Simulation summary

## O_i defect in an MIM stack, Ru(0001)/a-HfO2/Ru(0001), at interface 1, 3.0 Å away from the last atomic plane of the electrode, 10.5×10¹³ cm⁻²
LAK results
remark: one site in one model; includes another atom's leaving its site; only its sign was checked against measurements
change in n-type Schottky barrier height, ΔSBH_n (positive with rising EWF): -0.04 eV

## Sc-for-Hf substitution in a metal-insulator-metal structure of monoclinic HfO2(010) with Mo(110) contacts and 5.6 nm⁻² of excess O, 7-fold O-coordinated site in m-HfO2, 3.2 Å from the electrode's outermost plane at interface 1, 9.4×10¹³ cm⁻²
DFT (PBEsol) results
remark: one site in one model; another form of the defect shifts it differently; only its sign was checked against measurements
change in n-type Schottky barrier height, ΔSBH_n (positive with rising EWF): 0.18 eV

## La on Si's site in a stack of amorphous HfO2 and amorphous SiO2 between TiN(001) electrodes with 1.7 more O per nm², 3.5 Å from the electrode's outer plane at interface 2 (with the amorphous SiO2), in the amorphous SiO2, at a site bonded to 4 O, 8.6×10¹³ per cm²
HSE06 hybrid DFT results
remark: one site in one model; the defect moves or rebonds away from this site; includes another atom's leaving its site; only its sign was checked against measurements
change in n-type Schottky barrier height, ΔSBH_n (positive with rising EWF): 0.71 eV